Calculated properties

monoclinic zirconium(IV) oxide, Co interstitial migration, path: the lowest for long-range travel along one line, charge +2; HSE06 (remark: a change of spin could lower the barrier; not checked against measurements); migration barrier: 3.21 eV
V2AlC (P63/mmc), Nb migration by the interstitial mechanism; optB86b-vdW on r2SCAN geometries (remark: not checked against measurements); migration barrier (within the (001) plane): 1.34 eV; upper bound on the migration barrier (in all three dimensions): 4.73 eV; solution energy at the highest saddle (against bulk Nb): 5.40 eV